Calculated properties

Q: What does BEEF-vdW give for a neutral Sn vacancy (next to 2 Au, 3 Cu, 1 In and 3 Sn) in Au2Cu3InSn6 (Cm) (36-atom cell)?
A: The near-Fermi-level density of states (DOS, window half-width ≈ 0.4 eV) is 0.391 states/eV per atom.

Task: estimate the sX-LDA result for hexagonal RuYP (P-62m).
Answer: near-Fermi-level density of states (DOS, window half-width ≈ 0.4 eV) 0.217 states/eV per atom

Task: estimate the OFR2 result for a neutral Ag monovacancy in rhombohedral Al3Ag2 (R-3m) (35 atoms/cell).
Answer: near-Fermi-level density of states (DOS, window half-width ≈ 0.4 eV) 0.322 states/eV per atom

Task: estimate the DFT-PBEsol result for a (100) slab of tetragonal VY2AsO8 (I-4m2) (film thickness 7.1 Å).
Answer: theoretical direct band gap 3.563 eV

Q: What does DFT (LDA) give for a (11-20) slab of trigonal KGeVCl6 (P312) (film thickness 9.8 Å)?
A: The workfunction is 5.35 eV.

Task: estimate the hybrid DFT (HSE06) result for substitutional Mo on the In site (6-fold site) in trigonal In3Pt2 (P-3m1) (1-in-18 replacement).
Answer: substitution energy E_sub 2.35 eV

Q: What does DFT (r2SCAN) give for orthorhombic Al2ReMn3 (Amm2)?
A: The enthalpy of formation is -0.06 eV per atom.

Task: estimate the DFT (r2SCAN) result for a neutral Sb monovacancy in cubic Au4SrSb (F-43m) (24 atoms/cell).
Answer: average nearest-neighbor outward relaxation at the defect site -0.039 Å and largest host-atom relaxation distance 0.119 Å

Q: What does DFT-PBEsol give for neutral interstitial Hf in tetragonal Al3Hf12Mg (P4/mmm) (32 atoms/cell)?
A: The near-Fermi-level density of states (DOS, window half-width ≈ 0.4 eV) is 0.871 states/eV per atom.

Q: What does rev-vdW-DF2 give for a sheet of BaSeS (Cmcm) (1 layer)?
A: The enthalpy of formation is -1.40 eV per atom.

Q: What does DFT-PBEsol give for substitutional P on the O site in rutile VO2 (1-in-16 replacement)?
A: The substitution energy E_sub is 5.77 eV.

Task: estimate the DFT-PBEsol result for a (010) slab of orthorhombic Nb3B4 (Immm) (film thickness 6.6 Å).
Answer: near-Fermi-level density of states (DOS, window half-width ≈ 0.2 eV) 0.613 states/eV per atom

Q: What does DFT (r2SCAN) give for rhombohedral RuFeBa3O8 (R3m)?
A: The atomic volume is 16.1 Å^3/atom.

Q: What does DFT (r2SCAN) give for substitutional S on the Te site (site 6 of 6) in monoclinic Zn3HgBe2Te6 (Cm) (1-in-18 replacement)?
A: The theoretical largest energy gap near the Fermi level is 1.342 eV and the theoretical energy gap between occupied and unoccupied states is 1.342 eV.

Q: What does r2SCAN+SOC give for Pd4Ag5 (C2/m)?
A: The near-Fermi-level density of states (DOS, window half-width ≈ 0.4 eV) is 0.389 states/eV per atom.

Task: estimate the HSEsol result for orthorhombic SnCdTlKTe4 (I222).
Answer: theoretical Eg 1.69 eV

Q: What does r2SCAN+D3(BJ) give for TaW3Se8 (Imm2)?
A: The near-Fermi-level density of states (DOS, window half-width ≈ 0.4 eV) is 0.266 states/eV per atom.

Task: estimate the hybrid DFT (HSE06) result for Y substituting for Hf in Hf2Ge (I4/mcm) (1 in 16).
Answer: substitution energy E_sub 0.75 eV

Task: estimate the DFT (r2SCAN) result for a (100) slab of orthorhombic Al2AuTi3 (Cmmm) (film thickness 3.9 Å).
Answer: workfunction 3.91 eV

Q: What does hybrid DFT (HSE06) give for a (100) slab of tetragonal NiCoScGe2 (I-4m2) (film thickness 5.7 Å)?
A: The magnetic moment is 0.30 Bohr magnetons per atom.

Q: What does DFT (r2SCAN) give for a neutral Ge interstitial in Ge5Si7 (P-4m2) (48-atom cell)?
A: The largest host-atom relaxation distance is 0.116 Å.

Q: What does N12-SX give for a (100) slab of tetragonal TiCdNa2O4 (I-4) (film thickness 12.7 Å)?
A: The theoretical Eg is 3.89 eV.

Task: estimate the DFT (r2SCAN) result for tetragonal Cu3Ag2 (I4/mmm).
Answer: length of lattice vector a 2.805 Å, cell length c 17.53 Å, crystallographic density Dx 9.783 g/cc, nearest-neighbor distance averaged over all atoms 2.562 Å and minimum interatomic distance 2.470 Å

Q: What does HSEsol give for a neutral Sn vacancy in CrSnO4 (I-4m2) (30-atom cell)?
A: The total spin magnetic moment of the cell is 6 μ_B and the max. atomic spin moment ms is 2.042 μ_B.

Q: What does DFT (r2SCAN) give for PtPdAgB (R3m)?
A: The near-Fermi-level density of states (DOS, window half-width ≈ 0.4 eV) is 0.224 states/eV per atom.

Q: What does PBEsol+DMFT give for inverse Heusler CoFe2Ge?
A: The largest screened d-shell local moment in the paramagnetic phase is 2.462 μ_B and the maximum instantaneous local moment of a d shell is 2.686 μ_B.

Task: estimate the hybrid DFT (HSE06) result for CaPuO4 (R-3m).
Answer: max. atomic spin moment ms 2.370 μ_B

Task: estimate the HSE06+D3 result for rhombohedral Bi2BaO4 (R-3m).
Answer: theoretical Eg 3.29 eV

Task: estimate the DFT (r2SCAN) result for monoclinic Bi2Ag3CuO6 (Pc).
Answer: θD from the mean sound velocity 228.3 K

Task: estimate the DFT (r2SCAN) result for the (10-10) surface of Ba7Sr4Ca (P-3m1) (11.7 Å film).
Answer: surface energy σ 0.41 J/m^2

Q: What does r2SCAN+rVV10 give for substitutional Sc on the Mo site (site 1 of 3) in trigonal SnMo3S7Te (P3m1) (1-in-9 replacement)?
A: The length of lattice vector a is 3.364 Å, the cell length c is 24.82 Å, the average distance from the impurity site to the 6 nearest atoms is 2.583 Å and the volume change per atom is 1.440 %.

Task: estimate the hybrid DFT (HSE06) result for a (001) slab of orthorhombic VTaB3 (Cmcm) (film thickness 7.6 Å).
Answer: theoretical Eg 0.00 eV